Computed values

## oxygen-vacancy–sulfur complex near the interface of an amorphous La2O3 film on amorphous SiO2, z = 1.8 Å into amorphous La2O3, with z = 0 at interface 1
HISS results
remark: one site in one model; a metastable level in HSE06; the defect moves or rebonds away from this site; includes a wider rearrangement of the stack; an unsure charge correction; its depth differs with its charge; the same calculation in HSE06 missed its lab check
transition level above valence band of amorphous La2O3 (+5/+4): 2.01 eV
transition level above valence band of amorphous La2O3 (+4/+3): 3.90 eV
transition level above valence band of amorphous La2O3 (+3/+2): 1.27 eV
transition level above valence band of amorphous La2O3 (+2/+1): 4.01 eV